amorphous SiO₂ with 4.1 OH/nm², methoxo(methyl)bis(methylcyclopentadienyl)hafnium adsorbed on a full inhibitor layer of (dimethylamino)trimethylsilane (bound by SiMe3(NMe2) + H* → SiC3H9* + C2H7N; 2.8 per nm²), 1.45 nm² surface unit cell; transition-state theory on ωB97M-V//r2SCAN+rVV10 (remark: not checked against measurements; one patch of a glass that a learned potential made; the slab has a lower form; with estimated vibrations); log10 of the molecular desorption rate constant in s⁻¹ at 150 °C 10.0; log10 of the molecular desorption rate constant in s⁻¹ at 250 °C 11.7; log10 of the molecular desorption rate constant in s⁻¹ at 350 °C 12.8
bare Ru(0001), (2,4-dimethylpentadienyl)(ethylcyclopentadienyl)ruthenium adsorbed on a full inhibitor layer of bis(dimethylamino)dimethylsilane (bound by SiMe2(NMe2)2 → SiC6H17N2* + ½ H2; 1.9 per nm²), 1.57 nm² cell; transition-state theory on rev-vdW-DF2//r2SCAN+rVV10 (remark: not checked against measurements; with estimated vibrations); log10 of the molecular desorption rate constant in s⁻¹ at 150 °C 12.2